MoSc₆O₁₂ (R-3) by HSE06 -> calculated maximum bandgap in the neighbourhood of the Fermi energy 3.962 eV, calculated ε(lowest unoccupied) − ε(highest occupied) 3.962 eV